At the r2SCAN+rVV10 level, H-terminated Si(111) (one H per top Si atom) with 0.9 H per nm² replaced by Cl (periodic surface cell, 1.15 nm² in area) shows a ⟨q_Bader⟩, added Cl, CN_Si = 1 of -0.78 e and a mean length of the Cl-Si bonds formed by added Cl with Si coordination number 1 of 2.089 angstrom.